{"compound": "free pair of neutral sodium and molybdenum atoms", "system": "vs. E_cm, classical scattering on the repulsive part of V(r), lowest state found", "method": "scalar-relativistic r²SCAN", "remark": "not checked against measurements", "momentum-transfer cross section (at 100 eV) [Å²]": 3.48, "momentum-transfer cross section (at 300 eV) [Å²]": 1.92, "momentum-transfer cross section (at 1000 eV) [Å²]": 0.954, "momentum-transfer cross section (at 3000 eV) [Å²]": 0.447}
{"compound": "free pair of neutral beryllium and gallium atoms", "system": "vs. E_cm, classical scattering on the repulsive part of V(r), lowest state found", "method": "scalar-relativistic r²SCAN", "remark": "not checked against measurements", "momentum-transfer cross section (at 100 eV) [Å²]": 1.86, "momentum-transfer cross section (at 300 eV) [Å²]": 0.979, "momentum-transfer cross section (at 1000 eV) [Å²]": 0.410, "momentum-transfer cross section (at 3000 eV) [Å²]": 0.160}
{"compound": "an isolated pair of neutral Na and Zn atoms", "system": "lowest electronic state found, classical scattering by the repulsive part of the potential, by centre-of-mass energy", "method": "scalar-relativistic LDA", "remark": "not checked against measurements", "momentum-transfer cross section (at 100 eV) [Å²]": 2.76, "momentum-transfer cross section (at 300 eV) [Å²]": 1.63, "momentum-transfer cross section (at 1000 eV) [Å²]": 0.770, "momentum-transfer cross section (at 3000 eV) [Å²]": 0.353}
{"compound": "free pair of neutral technetium and silver atoms", "system": "vs. E_cm, classical scattering on the repulsive part of V(r), lowest state found", "method": "scalar-relativistic MP2", "remark": "not checked against measurements; less sure, as one determinant describes the pair poorly", "momentum-transfer cross section (at 100 eV) [Å²]": 4.82, "momentum-transfer cross section (at 300 eV) [Å²]": 3.11, "momentum-transfer cross section (at 1000 eV) [Å²]": 1.82, "momentum-transfer cross section (at 3000 eV) [Å²]": 0.995}
{"compound": "an isolated pair of neutral Ne and Re atoms", "system": "lowest electronic state found, classical scattering by the repulsive part of the potential, by centre-of-mass energy", "method": "scalar-relativistic LDA", "remark": "not checked against measurements", "momentum-transfer cross section (at 100 eV) [Å²]": 3.28, "momentum-transfer cross section (at 300 eV) [Å²]": 1.96, "momentum-transfer cross section (at 1000 eV) [Å²]": 1.04, "momentum-transfer cross section (at 3000 eV) [Å²]": 0.519}
{"compound": "free pair of neutral lithium and neon atoms", "system": "vs. E_cm, classical scattering on the repulsive part of V(r), lowest state found", "method": "scalar-relativistic LDA", "remark": "not checked against measurements", "momentum-transfer cross section (at 100 eV) [Å²]": 1.15, "momentum-transfer cross section (at 300 eV) [Å²]": 0.462, "momentum-transfer cross section (at 1000 eV) [Å²]": 0.150, "momentum-transfer cross section (at 3000 eV) [Å²]": 0.0454}
{"compound": "free pair of neutral silicon and gallium atoms", "system": "vs. E_cm, classical scattering on the repulsive part of V(r), lowest state found", "method": "scalar-relativistic ωB97M-V", "remark": "not checked against measurements", "momentum-transfer cross section (at 100 eV) [Å²]": 3.07, "momentum-transfer cross section (at 300 eV) [Å²]": 1.80, "momentum-transfer cross section (at 1000 eV) [Å²]": 0.921, "momentum-transfer cross section (at 3000 eV) [Å²]": 0.426}
{"compound": "an isolated pair of neutral Ar and Lu atoms", "system": "lowest electronic state found, classical scattering by the repulsive part of the potential, by centre-of-mass energy", "method": "scalar-relativistic MP2", "remark": "not checked against measurements; less sure, as one determinant describes the pair poorly", "momentum-transfer cross section (at 100 eV) [Å²]": 4.26, "momentum-transfer cross section (at 300 eV) [Å²]": 2.56, "momentum-transfer cross section (at 1000 eV) [Å²]": 1.36}